Simulation summary

TaC (space group Fm-3m), S migration by the interstitial mechanism, at rest S takes a site of C and pushes that atom out by r²SCAN + harmonic transition-state theory (remark: not checked against measurements; the small cell strains the interstitial, raising its energy; the small cell strains the saddle, raising its energy; most of the impurity would be trapped at vacancies, so a measured diffusivity would be lower) -> base-10 logarithm of the diffusivity D (m²/s) at 100 °C -48.6, base-10 logarithm of the diffusivity D (m²/s) at 400 °C -30.2, base-10 logarithm of the diffusivity D (m²/s) at 800 °C -21.6, diffusion E_a (local Arrhenius slope, 400 °C) 3.06 eV, log10 of the diffusion pre-exponential factor D_0 (m²/s) at 400 °C -7.3
titanium nitride (Ti2N) (space group P42/mnm), interstitial I (I_i) diffusion, along [001], the fastest diffusion direction by RPBE + harmonic transition-state theory on rescaled r²SCAN geometries and vibrations (remark: not checked against measurements; the lowest interstitial has a host atom off its site, which may take a high barrier to reach; in the undisturbed crystal it would dissolve less, bind to vacancies more strongly and perhaps move faster; the small cell strains the interstitial, raising its energy; the small cell strains the saddle, raising its energy; one saddle of the network is mostly a move of host atoms, with an assumed prefactor; most of the impurity would be trapped at vacancies, so a measured diffusivity would be lower; reaching this path from the most stable site may cost more) -> base-10 logarithm of the diffusivity D (m²/s) at 100 °C -13.7, base-10 logarithm of the diffusivity D (m²/s) at 400 °C -11.0, base-10 logarithm of the diffusivity D (m²/s) at 800 °C -9.8, diffusion E_a (local Arrhenius slope, 400 °C) 0.45 eV, log10 of the diffusion pre-exponential factor D_0 (m²/s) at 400 °C -7.7
added fluorine atom in amorphous Ta36Si14N50, average over structural realizations, tunnelling omitted by RPBE + harmonic transition-state theory on rescaled r²SCAN geometries and vibrations (remark: not checked against measurements; a cell of the glass isn't fully settled; the settled glass's own saddles weren't calculated, which makes the barrier unsure; a most stable site has a host atom moved to another place, and a lower one may have been missed; for H in metallic glasses such barriers are mostly above the measured ones; a learned potential made the glass; may be off by several orders of magnitude) -> lg(D/(m²·s⁻¹)) at 25 °C -50.9, lg(D/(m²·s⁻¹)) at 100 °C -42.0, lg(D/(m²·s⁻¹)) at 400 °C -26.3
an extra O atom in amorphous Ru46W28N26, mean over cells, no tunneling by r²SCAN + harmonic transition-state theory (remark: not checked against measurements; the glass itself settled at a site, which makes this unsure; a most stable site has a host atom moved to another place, and a lower one may have been missed; leaves out a cell with no converged saddle; for H in metallic glasses such barriers are mostly above the measured ones; a learned potential made the glass; may be off by several orders of magnitude) -> lg(D/(m²·s⁻¹)) at 25 °C -42.4, lg(D/(m²·s⁻¹)) at 100 °C -35.2, lg(D/(m²·s⁻¹)) at 400 °C -22.6
an extra F atom in amorphous Ti42Si8N50, mean over cells, no tunneling by PBEsol + harmonic transition-state theory on rescaled r²SCAN geometries and vibrations (remark: not checked against measurements; a most stable site has a host atom moved to another place, and a lower one may have been missed; mostly host atoms move at a saddle, so the prefactor is poor; for H in metallic glasses such barriers are mostly above the measured ones; a learned potential made the glass; may be off by several orders of magnitude) -> lg(D/(m²·s⁻¹)) at 25 °C -51.8, lg(D/(m²·s⁻¹)) at 100 °C -42.8, lg(D/(m²·s⁻¹)) at 400 °C -26.8
titanium silicide (Ti5Si3) (space group P63/mcm), interstitial He (He_i) diffusion, along the slowest direction, in the (001) plane by r²SCAN+rVV10 + harmonic transition-state theory on rescaled r²SCAN geometries and vibrations (remark: not checked against measurements) -> base-10 logarithm of the diffusivity D (m²/s) at 100 °C -38.9, base-10 logarithm of the diffusivity D (m²/s) at 400 °C -23.9, base-10 logarithm of the diffusivity D (m²/s) at 800 °C -16.9, diffusion E_a (local Arrhenius slope, 400 °C) 2.49 eV, log10 of the diffusion pre-exponential factor D_0 (m²/s) at 400 °C -5.2
OsAl intermetallic (space group Pm-3m), interstitial I (I_i) diffusion, resting state: I_Al + kicked-out Al by PBEsol + harmonic transition-state theory on rescaled r²SCAN geometries and vibrations (remark: not checked against measurements; the lowest interstitial has a host atom off its site, which may take a high barrier to reach; the small cell strains the interstitial, raising its energy; the small cell strains the saddle, raising its energy; one saddle of the network is mostly a move of host atoms, with an assumed prefactor; most of the impurity would be trapped at vacancies, so a measured diffusivity would be lower; reaching this path from the most stable site may cost more) -> base-10 logarithm of the diffusivity D (m²/s) at 100 °C -23.9, base-10 logarithm of the diffusivity D (m²/s) at 400 °C -16.6, base-10 logarithm of the diffusivity D (m²/s) at 800 °C -13.2, diffusion E_a (local Arrhenius slope, 400 °C) 1.22 eV, log10 of the diffusion pre-exponential factor D_0 (m²/s) at 400 °C -7.5
Ru2Al3 (space group I4/mmm), C migration by the interstitial mechanism, in the slowest direction, within the (001) plane by RPBE + harmonic transition-state theory on rescaled r²SCAN geometries and vibrations (remark: not checked against measurements) -> base-10 logarithm of the diffusivity D (m²/s) at 100 °C -29.2, base-10 logarithm of the diffusivity D (m²/s) at 400 °C -18.9, base-10 logarithm of the diffusivity D (m²/s) at 800 °C -14.1, diffusion E_a (local Arrhenius slope, 400 °C) 1.72 eV, log10 of the diffusion pre-exponential factor D_0 (m²/s) at 400 °C -6.0
nickel silicide (Ni2Si) (space group Pnma), interstitial P (P_i) diffusion, P on the Si site with that atom kicked out in the ground state, along the fastest diffusion direction, [010] by PBEsol + harmonic transition-state theory on rescaled r²SCAN geometries and vibrations (remark: not checked against measurements; the lowest interstitial has a host atom off its site, which may take a high barrier to reach; in the undisturbed crystal it would dissolve less, bind to vacancies more strongly and perhaps move faster; the small cell strains the saddle, raising its energy; most of the impurity would be trapped at vacancies, so a measured diffusivity would be lower; reaching this path from the most stable site may cost more) -> base-10 logarithm of the diffusivity D (m²/s) at 100 °C -18.3, base-10 logarithm of the diffusivity D (m²/s) at 400 °C -12.9, base-10 logarithm of the diffusivity D (m²/s) at 800 °C -10.3, diffusion E_a (local Arrhenius slope, 400 °C) 0.92 eV, log10 of the diffusion pre-exponential factor D_0 (m²/s) at 400 °C -6.0
zirconium carbide (ZrC) (space group Fm-3m), interstitial F (F_i) diffusion, resting state: F_C + kicked-out C by r²SCAN+rVV10 + harmonic transition-state theory on rescaled r²SCAN geometries and vibrations (remark: not checked against measurements; most of the impurity would be trapped at vacancies, so a measured diffusivity would be lower; reaching this path from the most stable site may cost more) -> base-10 logarithm of the diffusivity D (m²/s) at 100 °C -51.0, base-10 logarithm of the diffusivity D (m²/s) at 400 °C -31.7, base-10 logarithm of the diffusivity D (m²/s) at 800 °C -22.8, diffusion E_a (local Arrhenius slope, 400 °C) 3.21 eV, log10 of the diffusion pre-exponential factor D_0 (m²/s) at 400 °C -7.7
niobium nitride (NbN) (space group P-6m2), interstitial O (O_i) diffusion, along [001], the fastest diffusion direction by PBEsol + harmonic transition-state theory on rescaled r²SCAN geometries and vibrations (remark: not checked against measurements; a lower path may have been missed; most of the impurity would be trapped at vacancies, so a measured diffusivity would be lower) -> base-10 logarithm of the diffusivity D (m²/s) at 100 °C -44.2, base-10 logarithm of the diffusivity D (m²/s) at 400 °C -27.1, base-10 logarithm of the diffusivity D (m²/s) at 800 °C -19.2, diffusion E_a (local Arrhenius slope, 400 °C) 2.83 eV, log10 of the diffusion pre-exponential factor D_0 (m²/s) at 400 °C -5.9
hafnium boride (HfB2) (space group P6/mmm), interstitial O (O_i) diffusion, along [001], the fastest diffusion direction by RPBE + harmonic transition-state theory on rescaled r²SCAN geometries and vibrations (remark: not checked against measurements; most of the impurity would be trapped at vacancies, so a measured diffusivity would be lower) -> base-10 logarithm of the diffusivity D (m²/s) at 100 °C -18.7, base-10 logarithm of the diffusivity D (m²/s) at 400 °C -13.0, base-10 logarithm of the diffusivity D (m²/s) at 800 °C -10.3, diffusion E_a (local Arrhenius slope, 400 °C) 0.96 eV, log10 of the diffusion pre-exponential factor D_0 (m²/s) at 400 °C -5.8
tantalum nitride (Ta4N5) (space group I4/m), interstitial C (C_i) diffusion, carbon substitutes for and ejects a lattice nitrogen atom during migration, along [001], where diffusion is fastest by PBEsol + harmonic transition-state theory on rescaled r²SCAN geometries and vibrations (remark: not checked against measurements; most of the impurity would be trapped at vacancies, so a measured diffusivity would be lower) -> base-10 logarithm of the diffusivity D (m²/s) at 100 °C -44.6, base-10 logarithm of the diffusivity D (m²/s) at 400 °C -27.1, base-10 logarithm of the diffusivity D (m²/s) at 800 °C -19.1, diffusion E_a (local Arrhenius slope, 400 °C) 2.89 eV, log10 of the diffusion pre-exponential factor D_0 (m²/s) at 400 °C -5.5
added hydrogen atom in amorphous Ti42C17N41, average over structural realizations, tunnelling omitted by PBEsol + harmonic transition-state theory on rescaled r²SCAN geometries and vibrations (remark: not checked against measurements; for H in metallic glasses such barriers are mostly above the measured ones; a learned potential made the glass; may be off by several orders of magnitude) -> lg(D/(m²·s⁻¹)) at 25 °C -30.8, lg(D/(m²·s⁻¹)) at 100 °C -25.9, lg(D/(m²·s⁻¹)) at 400 °C -17.1
PtAl2 intermetallic (space group Fm-3m), interstitial C (C_i) diffusion, resting state: C_Pt + kicked-out Pt by r²SCAN + harmonic transition-state theory (remark: not checked against measurements; the lowest interstitial has a host atom off its site, which may take a high barrier to reach; in the undisturbed crystal it would dissolve less, bind to vacancies more strongly and perhaps move faster) -> base-10 logarithm of the diffusivity D (m²/s) at 100 °C -28.0, base-10 logarithm of the diffusivity D (m²/s) at 400 °C -18.8, base-10 logarithm of the diffusivity D (m²/s) at 800 °C -14.5, diffusion E_a (local Arrhenius slope, 400 °C) 1.53 eV, log10 of the diffusion pre-exponential factor D_0 (m²/s) at 400 °C -7.3
NiSi (space group Pnma), B migration by the interstitial mechanism, in the slowest direction, along [001] by r²SCAN+rVV10 + harmonic transition-state theory on rescaled r²SCAN geometries and vibrations (remark: not checked against measurements; the barrier for three-dimensional diffusion is at rougher settings; one hop wasn't confirmed by a DFT saddle, so a barrier may be higher; most of the impurity would be trapped at vacancies, so a measured diffusivity would be lower) -> base-10 logarithm of the diffusivity D (m²/s) at 100 °C -21.3, base-10 logarithm of the diffusivity D (m²/s) at 400 °C -14.6, base-10 logarithm of the diffusivity D (m²/s) at 800 °C -11.5, diffusion E_a (local Arrhenius slope, 400 °C) 1.11 eV, log10 of the diffusion pre-exponential factor D_0 (m²/s) at 400 °C -6.2
TiAlN2 (space group I41/amd), I migration by the interstitial mechanism, at rest I takes a site of N and pushes that atom out, in the fastest direction, within the (001) plane by r²SCAN+rVV10 + harmonic transition-state theory on rescaled r²SCAN geometries and vibrations (remark: not checked against measurements; the small cell strains the interstitial, raising its energy; the small cell strains the saddle, raising its energy; one saddle of the network is mostly a move of host atoms, with an assumed prefactor; a lower path may have been missed; most of the impurity would be trapped at vacancies, so a measured diffusivity would be lower; reaching this path from the most stable site may cost more) -> base-10 logarithm of the diffusivity D (m²/s) at 100 °C -62.3, base-10 logarithm of the diffusivity D (m²/s) at 400 °C -37.9, base-10 logarithm of the diffusivity D (m²/s) at 800 °C -26.5, diffusion E_a (local Arrhenius slope, 400 °C) 4.07 eV, log10 of the diffusion pre-exponential factor D_0 (m²/s) at 400 °C -7.4
zirconium silicide (ZrSi2) (space group Cmcm), interstitial S (S_i) diffusion, S on the Si site with that atom kicked out in the ground state, along the fastest diffusion direction, [100] by PBEsol + harmonic transition-state theory on rescaled r²SCAN geometries and vibrations (remark: not checked against measurements; one saddle of the network is mostly a move of host atoms, with an assumed prefactor; most of the impurity would be trapped at vacancies, so a measured diffusivity would be lower) -> base-10 logarithm of the diffusivity D (m²/s) at 100 °C -21.2, base-10 logarithm of the diffusivity D (m²/s) at 400 °C -14.8, base-10 logarithm of the diffusivity D (m²/s) at 800 °C -11.9, diffusion E_a (local Arrhenius slope, 400 °C) 1.05 eV, log10 of the diffusion pre-exponential factor D_0 (m²/s) at 400 °C -6.9
Ti (space group P63/mmc), interstitial Ar (Ar_i) diffusion, direction of maximum diffusivity, which lies in the (001) plane by RPBE + harmonic transition-state theory on rescaled r²SCAN geometries and vibrations (remark: not checked against measurements; most of the impurity would be trapped at vacancies, so a measured diffusivity would be lower) -> base-10 logarithm of the diffusivity D (m²/s) at 100 °C -15.8, base-10 logarithm of the diffusivity D (m²/s) at 400 °C -11.3, base-10 logarithm of the diffusivity D (m²/s) at 800 °C -9.2, diffusion E_a (local Arrhenius slope, 400 °C) 0.75 eV, log10 of the diffusion pre-exponential factor D_0 (m²/s) at 400 °C -5.6
vanadium carbide (VC) (space group Fm-3m), interstitial B (B_i) diffusion by RPBE + harmonic transition-state theory on rescaled r²SCAN geometries and vibrations (remark: not checked against measurements; run without spin, though r2SCAN would give the crystal moments; most of the impurity would be trapped at vacancies, so a measured diffusivity would be lower) -> base-10 logarithm of the diffusivity D (m²/s) at 100 °C -36.2, base-10 logarithm of the diffusivity D (m²/s) at 400 °C -22.9, base-10 logarithm of the diffusivity D (m²/s) at 800 °C -16.7, diffusion E_a (local Arrhenius slope, 400 °C) 2.21 eV, log10 of the diffusion pre-exponential factor D_0 (m²/s) at 400 °C -6.4
added fluorine atom in amorphous Ta50Si20N30, average over structural realizations, tunnelling omitted by RPBE + harmonic transition-state theory on rescaled r²SCAN geometries and vibrations (remark: not checked against measurements; a most stable site has a host atom moved to another place, and a lower one may have been missed; the glass itself settled at a site, which makes this unsure; for H in metallic glasses such barriers are mostly above the measured ones; a learned potential made the glass; may be off by several orders of magnitude) -> lg(D/(m²·s⁻¹)) at 25 °C -46.3, lg(D/(m²·s⁻¹)) at 100 °C -38.4, lg(D/(m²·s⁻¹)) at 400 °C -24.3
added fluorine atom in amorphous Ti35Al15N50, average over structural realizations, tunnelling omitted by r²SCAN + harmonic transition-state theory (remark: not checked against measurements; the glass itself settled at a saddle, which makes this unsure; a cell of the glass isn't fully settled; the settled glass's own saddles weren't calculated, which makes the barrier unsure; a most stable site has a host atom moved to another place, and a lower one may have been missed; for H in metallic glasses such barriers are mostly above the measured ones; a learned potential made the glass; may be off by several orders of magnitude) -> lg(D/(m²·s⁻¹)) at 25 °C -56.4, lg(D/(m²·s⁻¹)) at 100 °C -46.4, lg(D/(m²·s⁻¹)) at 400 °C -28.7
RhAl (space group Pm-3m), P migration by the interstitial mechanism by r²SCAN+rVV10 + harmonic transition-state theory on rescaled r²SCAN geometries and vibrations (remark: not checked against measurements; the small cell strains the interstitial, raising its energy; the small cell strains the saddle, raising its energy; most of the impurity would be trapped at vacancies, so a measured diffusivity would be lower) -> base-10 logarithm of the diffusivity D (m²/s) at 100 °C -14.8, base-10 logarithm of the diffusivity D (m²/s) at 400 °C -11.3, base-10 logarithm of the diffusivity D (m²/s) at 800 °C -9.6, diffusion E_a (local Arrhenius slope, 400 °C) 0.59 eV, log10 of the diffusion pre-exponential factor D_0 (m²/s) at 400 °C -6.9
palladium silicide (Pd2Si) (space group P-62m), interstitial C (C_i) diffusion, along [001], the fastest diffusion direction by PBEsol + harmonic transition-state theory on rescaled r²SCAN geometries and vibrations (remark: not checked against measurements; one saddle of the network is mostly a move of host atoms, with an assumed prefactor; one hop wasn't confirmed by a DFT saddle, so a barrier may be higher) -> base-10 logarithm of the diffusivity D (m²/s) at 100 °C -24.1, base-10 logarithm of the diffusivity D (m²/s) at 400 °C -16.2, base-10 logarithm of the diffusivity D (m²/s) at 800 °C -12.5, diffusion E_a (local Arrhenius slope, 400 °C) 1.31 eV, log10 of the diffusion pre-exponential factor D_0 (m²/s) at 400 °C -6.4
TiAl intermetallic (space group P4/mmm), interstitial Br (Br_i) diffusion, along [001], the fastest diffusion direction by r²SCAN+rVV10 + harmonic transition-state theory on rescaled r²SCAN geometries and vibrations (remark: not checked against measurements; run without spin, though r2SCAN would give the crystal moments; most of the impurity would be trapped at vacancies, so a measured diffusivity would be lower) -> base-10 logarithm of the diffusivity D (m²/s) at 100 °C -29.1, base-10 logarithm of the diffusivity D (m²/s) at 400 °C -18.7, base-10 logarithm of the diffusivity D (m²/s) at 800 °C -13.9, diffusion E_a (local Arrhenius slope, 400 °C) 1.72 eV, log10 of the diffusion pre-exponential factor D_0 (m²/s) at 400 °C -5.9
TiTaN2 (space group I41/amd), H migration by the interstitial mechanism, no tunneling, in the slowest direction, along [001] by PBEsol + harmonic transition-state theory on rescaled r²SCAN geometries and vibrations (remark: not checked against measurements; the real crystal is probably full of vacancies, unlike this ideal one; most of the impurity would be trapped at vacancies, so a measured diffusivity would be lower) -> base-10 logarithm of the diffusivity D (m²/s) at 100 °C -16.1, base-10 logarithm of the diffusivity D (m²/s) at 400 °C -11.5, base-10 logarithm of the diffusivity D (m²/s) at 800 °C -9.4, diffusion E_a (local Arrhenius slope, 400 °C) 0.76 eV, log10 of the diffusion pre-exponential factor D_0 (m²/s) at 400 °C -5.8
tungsten nitride (WN) (space group Pm-3m), interstitial Br (Br_i) diffusion, resting state: Br_N + kicked-out N by r²SCAN + harmonic transition-state theory (remark: not checked against measurements; the lowest interstitial has a host atom off its site, which may take a high barrier to reach; in the undisturbed crystal it would dissolve less, bind to vacancies much more strongly and perhaps move faster; the small cell strains the interstitial, raising its energy; one saddle of the network is mostly a move of host atoms, with an assumed prefactor; a lower path may have been missed; most of the impurity would be trapped at vacancies, so a measured diffusivity would be lower) -> base-10 logarithm of the diffusivity D (m²/s) at 100 °C -78.0, base-10 logarithm of the diffusivity D (m²/s) at 400 °C -46.9, base-10 logarithm of the diffusivity D (m²/s) at 800 °C -32.5, diffusion E_a (local Arrhenius slope, 400 °C) 5.16 eV, log10 of the diffusion pre-exponential factor D_0 (m²/s) at 400 °C -8.3
IrAl (space group Pm-3m), Ar migration by the interstitial mechanism by r²SCAN + harmonic transition-state theory (remark: not checked against measurements; the real crystal is probably full of vacancies, unlike this ideal one; the small cell strains the interstitial, raising its energy; the small cell strains the saddle, raising its energy; most of the impurity would be trapped at vacancies, so a measured diffusivity would be lower) -> base-10 logarithm of the diffusivity D (m²/s) at 100 °C -13.0, base-10 logarithm of the diffusivity D (m²/s) at 400 °C -10.3, base-10 logarithm of the diffusivity D (m²/s) at 800 °C -9.1, diffusion E_a (local Arrhenius slope, 400 °C) 0.44 eV, log10 of the diffusion pre-exponential factor D_0 (m²/s) at 400 °C -7.0
titanium silicide (TiSi) (space group Pnma), interstitial I (I_i) diffusion, resting configuration: I substituting for Si, displaced Si atom pushed off its site, minimum-diffusivity direction [010] by r²SCAN + harmonic transition-state theory (remark: not checked against measurements; the lowest interstitial has a host atom off its site, which may take a high barrier to reach; in the undisturbed crystal it would dissolve less, bind to vacancies much more strongly and perhaps move faster; the small cell strains the interstitial, raising its energy; the small cell strains the saddle, raising its energy; one saddle of the network is mostly a move of host atoms, with an assumed prefactor; most of the impurity would be trapped at vacancies, so a measured diffusivity would be lower) -> base-10 logarithm of the diffusivity D (m²/s) at 100 °C -41.9, base-10 logarithm of the diffusivity D (m²/s) at 400 °C -26.3, base-10 logarithm of the diffusivity D (m²/s) at 800 °C -19.2, diffusion E_a (local Arrhenius slope, 400 °C) 2.58 eV, log10 of the diffusion pre-exponential factor D_0 (m²/s) at 400 °C -7.1
molybdenum nitride (MoN) (space group Pnma), interstitial S (S_i) diffusion, S on the N site with that atom kicked out in the ground state, along the fastest diffusion direction, [010] by PBEsol + harmonic transition-state theory on rescaled r²SCAN geometries and vibrations (remark: not checked against measurements; the small cell strains the interstitial, raising its energy; the barrier along one axis is at rougher settings; a lower path may have been missed; most of the impurity would be trapped at vacancies, so a measured diffusivity would be lower) -> base-10 logarithm of the diffusivity D (m²/s) at 100 °C -68.9, base-10 logarithm of the diffusivity D (m²/s) at 400 °C -41.2, base-10 logarithm of the diffusivity D (m²/s) at 800 °C -28.4, diffusion E_a (local Arrhenius slope, 400 °C) 4.60 eV, log10 of the diffusion pre-exponential factor D_0 (m²/s) at 400 °C -6.8